## delafossite copper indium oxide [R-3m], uniaxial [0001] strain of -3%
GGA-PBE results
minimum optical phonon frequency ω_min at the Γ point (imaginary modes negative): 119.8 cm-1

## wurtzite ZnS [P63mc]
LDA results
minimum optical phonon frequency ω_min at the Γ point (imaginary modes negative): 69.89 cm-1

## Sr2NbSnO6 [P4/m]
MACE-MPA-0 (machine-learned potential) results
minimum optical phonon frequency ω_min at the Γ point (imaginary modes negative): 24.52 cm-1

## Y3AlO6 [R3]
MACE-MPA-0 (machine-learned potential) results
minimum optical phonon frequency ω_min at the Γ point (imaginary modes negative): 149.9 cm-1

## AgLiClBr [P3m1]
PET-OMat-S (machine-learned potential) results
minimum optical phonon frequency ω_min at the Γ point (imaginary modes negative): 32.36 cm-1

## Ga2AsBr [R3m], -1% (0001) biaxial strain
LDA results
minimum optical phonon frequency ω_min at the Γ point (imaginary modes negative): 36.24 cm-1

## TlLuO2 [R-3m]
PET-MAD-S 1.6+D3(BJ) (machine-learned potential) results
minimum optical phonon frequency ω_min at the Γ point (imaginary modes negative): 20.12 cm-1

## W4Ag3 [Fmm2]
SevenNet-l3i5 (machine-learned potential) results
minimum optical phonon frequency ω_min at the Γ point (imaginary modes negative): -48.60 cm-1

## AlIn2GaAs4 [P-42m], uniaxial [001] strain of +0.8%
GGA-PBEsol results
minimum optical phonon frequency ω_min at the Γ point (imaginary modes negative): 47.98 cm-1

## Ba2SrZr3O9 [Cmmm]
MACE-MPA-0+D3(BJ) (machine-learned potential) results
minimum optical phonon frequency ω_min at the Γ point (imaginary modes negative): -61.30 cm-1

## HfWCN [P3m1]
PET-OMAD-S (machine-learned potential) results
minimum optical phonon frequency ω_min at the Γ point (imaginary modes negative): 124.0 cm-1

## A-type scandium oxide
GGA-PBEsol results
minimum optical phonon frequency ω_min at the Γ point (imaginary modes negative): 186.9 cm-1
⟨ε_∞⟩: 5.195
lab value: Sc2O3 (Ia-3): electronic permittivity 3.96 (square of refractive index)

## PbZnSe2 [P3m1]
GGA-PBE results
minimum optical phonon frequency ω_min at the Γ point (imaginary modes negative): 25.02 cm-1

## In2AsP [P-4m2]
GGA-PBE results
minimum optical phonon frequency ω_min at the Γ point (imaginary modes negative): 57.59 cm-1

## aluminum nitride [P63/mmc], uniaxial [11-20] strain of +1.5%
revTPSS results
minimum optical phonon frequency ω_min at the Γ point (imaginary modes negative): 165.3 cm-1

## MgZnSSe [P3m1], +3% (0001) biaxial strain
GGA-PBE results
minimum optical phonon frequency ω_min at the Γ point (imaginary modes negative): 59.17 cm-1